DFT results

| compound | system | theory | remark | result |
|---|---|---|---|---|
| sapphire (alumina) | carbon in an interstitial position, charge state +4 | r²SCAN | such values missed their lab check, which had only other elements; metastable, as the same atoms form a lower defect | initial-state Al 2p core-level binding-energy shift relative to the perfect crystal (single atom 2.2 Å from the defect center, lower value of the 2 inequivalent sites at that distance) 2.16 eV; Al 2p BE(defective) − BE(pristine), initial state only, single atom, higher-valued of 2 kinds of site at 2.2 Å from the defect centre 2.25 eV; initial-state Al 2p core-level binding energy shift relative to the pristine crystal for an atom 2.3 Å from the defect center 1.72 eV; initial-state Al 2p core-level binding energy shift relative to the pristine crystal for an atom 2.7 Å from the defect center 1.98 eV; initial-state Al 2p core-level binding energy shift relative to the pristine crystal for an atom 2.9 Å from the defect center 1.48 eV |
| aluminum nitride | pair made of a germanium-for-aluminum substitution and hydrogen in an interstitial position, charge state 0 | r²SCAN | such values missed their lab check, which had only other elements | initial-state chemical shift of the Al 2p binding energy with respect to the defect-free host, averaged over 2 atoms located 2.2 Å from the center of the defect 0.05 eV; initial-state chemical shift of the Al 2p binding energy with respect to the defect-free host, averaged over 2 atoms located 2.7 Å from the center of the defect 0.14 eV; initial-state chemical shift of the Al 2p binding energy with respect to the defect-free host, averaged over 2 atoms located 3.3 Å from the center of the defect -0.01 eV; initial-state Al 2p core-level binding energy shift relative to the pristine crystal for an atom 3.4 Å from the defect center -0.01 eV; initial-state Al 2p core-level binding energy shift relative to the pristine crystal for an atom 3.9 Å from the defect center -0.15 eV; initial-state Al 2p core-level binding energy shift relative to the pristine crystal for an atom 4.4 Å from the defect center -0.18 eV |